DFT results

| Crystal | Symmetry | Case | Functional | Theoretical electronic band gap [eV] |
|---|---|---|---|---|
| AsB4P2Sb(11-20) surface | R3m, rhombohedral | film thickness 5.1 Å | DFT (PBEsol) | 0.0 |
| BiCa2F(001) surface | P21/c, monoclinic | film thickness 10.3 Å | HSE06 hybrid DFT | 2.1 |
| Ir3Zn2(10-11) surface | R-3m, rhombohedral | film thickness 9.4 Å | r2SCAN meta-GGA | 0.0 |
| rock-salt lead polonide(110) surface | - | film thickness 11.6 Å | HSE06 hybrid DFT | 0.4 |
| Ga6Ir4Y | - | slab model of the (001) surface, thickness ≈ 9 Å, indices referred to the ordered cell, Cd substituted for the outermost Ga | sX-LDA | 0.0 |
| CsH6KSi(110) surface | F-43m, cubic | film thickness 5.7 Å | HISS+SOC | 3.6 |
| LaAu3Ge | Cm | (010) surface, 9.7 Å film | HSE06 hybrid DFT | 0.0 |
| Au2BaBiIn(100) surface | I-4m2, tetragonal | film thickness 9.4 Å | r2SCAN meta-GGA | 0.0 |